hydroxylated (-111) surface of monoclinic ZrO2 with 4.5 bridging OH groups per nm², Hf atom (in C9H24HfN3; bonded to 3 N, and to 2 O of the surface) of the adsorbed product of the step O-H* + Hf(NEtMe)4 → O-Hf(NEtMe)3* + HNEtMe, adsorbate coverage of 0.75 per nm² / r2SCAN on r2SCAN+rVV10 geometries (remark: the product may have lower forms) / Bader charge of Hf (ground state): 2.42 e / Bader charge of Hf (with the core hole, counting its charge): 2.46 e / adsorbate's gain of Bader electrons with the core hole (which overstates the charge transfer): 0.37
bare (110) face of tungsten, (cyclopentadienyl)tris(dimethylamido)hafnium adsorbed on a full inhibitor layer of butylamine (bound by BuNH2 → C4H10N* + ½ H2; 6.1 per nm²), in-plane cell area 1.48 nm² / r2SCAN+rVV10 / shortest distance from the molecule's H to an inhibitor's H: 2.25 Å / height of the precursor's Hf above the undisturbed layer's top heavy atom: 4.0 Å / net Bader charge of the adsorbed molecule: 0.01 e
Si (001) (2×1 phase, H-capped elsewhere), band of the C-H stretch of CH bonded to C and Si (2 modes per cell) at the reacting site after the step C2H2(g) → C2H2* (at the two atoms of one dimer (bare Si and bare Si)), 2.4 nm² per periodic cell / r2SCAN+rVV10 (remark: the product may have lower forms) / harmonic wavenumber (intensity-weighted mean): 3108 cm-1 / anharmonic wavenumber (Morse estimate): 2975 cm-1 / harmonic wavenumber with D in place of H: 2306 cm-1
a free-standing (001) film of 3 cation layers cut from rutile (P42/mnm) GeO2, bare, held to its symmetry / r2SCAN+rVV10 (remark: not checked against measurements; keeps its phase only while its symmetry is held) / effective coordination number in cation layer 1 (counted from the surface, mean of both faces): 3.9 / effective coordination number in cation layer 2 (counted from the surface, mean of both faces): 5.0
Rh(100) slab with a single B-for-Rh substitution at 3.7 Å depth, structural relaxation displaces boron from the site / r2SCAN+rVV10 on rescaled rev-vdW-DF2 geometries (remark: the same calculation in rev-vdW-DF2 missed its lab check on pure metals) / substitution energy (B taken from gaseous BH3 minus 3/2 H2, Rh returned to solid Rh): 0.23 eV
amorphous mixed oxide of indium, gallium and zinc in the atomic proportions 3:1:1, In atom (with a share of the trapped electrons; neighbours O at 2.13, 2.14, 2.18 and 2.22 Å; nearest metal In at 3.24 Å; 1.91 Å from the defect) at an O vacancy (charge 0; the missing O was bonded to 3 In; nearest metals In at 1.9 Å, In at 1.9 Å, In at 2.0 Å, Ga at 3.5 Å and In at 3.8 Å) / DFT (r2SCAN) (remark: a learned potential made the glass) / gain of s electrons in the atom's sphere (relative to the same atom without the defect): 0.06
adsorbate-free CoSi2(111) cut to expose an intact Si-Co-Si sandwich layer, surface Si atom (bonded to 3 Co and 3 Si, and to O of the adsorbate; level with the adsorbate-free surface's top heavy atom) beside intact adsorbed AlMe2(OiPr), adsorbate coverage of 0.91 per nm² / PBEsol ΔSCF on r2SCAN+rVV10 geometries (remark: its lab check passed, but had no case like this; at best metastable, as a reacted form is lower) / core-level Si 2p3/2 binding energy (from the Fermi level, calibrated to one measured line): 99.82 eV / core-level Si 2p3/2 binding-energy shift (relative to the substrate's own line): 0.25 eV
Al in Fm-3m, free-standing 1.47 nm diameter [110] nanowire, 30 atoms per repeat / DFT (r2SCAN) / share of the bulk's bonds lost in the ideal cut (bonds of up to 3.38 Å): 17 % / share of undercoordinated atoms in the ideal cut: 53 %
SiO2 layer on the (001) surface of germanium, mean line of the regular O atoms inside the amorphous SiO2 in a stack / PBEsol ΔSCF on HSE06 geometries (remark: one small model of the interface) / core-level O 1s binding energy (from the valence band maximum of Ge, calibrated to one measured line): 532.53 eV
alpha-quartz SiO2, substitutional P impurity at the Si site complexed with a substitutional F impurity at the O site (P_Si–F_O), charge -1, spin 1/2, about C1 symmetry, nucleus: F with 1 Si at 1.69 Å, part of the defect, 2.64 Å from the atom with the most spin / PBEsol on HSE06 geometries (remark: this charge is never the stable one; in a test radical the isotropic part was over 25% off the all-electron value) / isotropic ¹⁹F hyperfine coupling a: 130 MHz / axial ¹⁹F hyperfine coupling b (A∥ = a + 2b): 65.2 MHz
H:Si0.5Ge0.5(100)-2×1 with both atoms of every dimer singly H-terminated, band of the symmetric C-H stretch of CH3 bonded to Si (3 modes per cell) at the reacting site after the step Si-H* + SiMe3(NMe2) → Si-SiMe3* + HNMe2, 1.2 nm² per periodic cell / rev-vdW-DF2 (remark: one random arrangement of the alloy; the product may have lower forms) / harmonic wavenumber (intensity-weighted mean): 2927 cm-1
one Cu atom on free-standing graphene with a divacancy whose 4 rim atoms each carry one H / HSE06+rVV10 on r2SCAN+rVV10 geometries (remark: the same calculation in r2SCAN+rVV10 missed its lab check) / binding energy (at its deepest site, against the free atom, positive if bound): 0.63 eV / energy relative to the free atom (at the transition state for passing through): 0.59 eV / energy relative to an adatom on the pristine sheet (at its deepest site): -0.37 eV / energy relative to an adatom on the pristine sheet (at the transition state for passing through): 0.85 eV